Computed values

MgHgBeS<sub>3</sub> (space group #156) by r²SCAN → direction-averaged hole mass m<sub>h</sub> (harmonic mean) 0.621 m₀
CsY<sub>2</sub>Br<sub>7</sub> (space group #65) by GGA-PBEsol (remark: doubtful) → direction-averaged hole mass m<sub>h</sub> (harmonic mean) 0.775 m₀